Q: What does r2SCAN give for a neutral He interstitial in Cs2MgPb (Cmcm) (32-atom cell, from the pure elements)?
A: The formation enthalpy is 0.5 eV.

Q: What does r2SCAN give for a (0001)-oriented AuAl surface (No. 193) (t_film = 4.8 Å) (remark: doubtful)?
A: The D(E) averaged from about 0.2 eV below to about 0.2 eV above EF is 0.341 states/eV per atom.